Simulation summary

## NH2/NH-terminated amorphous Si3N4 (4.3 NH2/nm², 4.3 NH/nm²), reaction [C4H7O2]* + Ru(tmm)(CO)3 → [C4H7O2]Ru(tmm)(CO)2* + CO (Ru(tmm)(CO)3 = tricarbonyl(trimethylenemethane)ruthenium) at a full inhibitor layer of butanoic acid (bound by nPrCOOH + NH2* → C4H7O2* + NH3; 4.3 per nm²), less one molecule per cell,, lateral cell area 1.16 nm², under 10 Pa of gas
transition-state theory on ωB97M-V//r²SCAN+rVV10 results
remark: not checked against measurements; an unconfirmed saddle; its edge-sharing tetrahedra may be unusually reactive; one patch of a glass that a learned potential made; the slab has a lower form; with estimated vibrations
log10 of the net rate per site in s⁻¹ at 150 °C, ignoring competing reactions: -16.9
log10 of the net rate per site in s⁻¹ at 250 °C, ignoring competing reactions: -13.7
log10 of the net rate per site in s⁻¹ at 350 °C, ignoring competing reactions: -11.6

## gaseous cyclopentanone
ωB97M-V without VV10//ωB97X-D3(BJ) results
μ: 3.25 D
mean static electronic polarisability: 9.10 Å³

## wurtzite CoO(0001) with 5.7 bridging OH per nm² (a model of native cobalt oxide), reaction C6H6N* + H2O → aniline + OH* at a full inhibitor layer of aniline (bound by aniline + OH* → C6H6N* + H2O; 3.6 per nm²), simulation cell cross-section 1.40 nm²
r²SCAN+rVV10 results
zero-point energy difference between the transition state and the separated reactants: 0.03 eV

## wurtzite GaN, vacancy-Ge pair (V_{Ga}–Ge_{Ga}), charge -1, spin 1/2, about Cs symmetry, nucleus: Ga with 4 N at 1.95 to 1.96 Å, 2.94 Å from the atom with the most spin
DD-PBE0 on HSE06 geometries results
⁶⁹Ga quadrupole coupling constant: 4.20 MHz
spin-up minus spin-down electron count in the atom's Voronoi cell: -0.002 electrons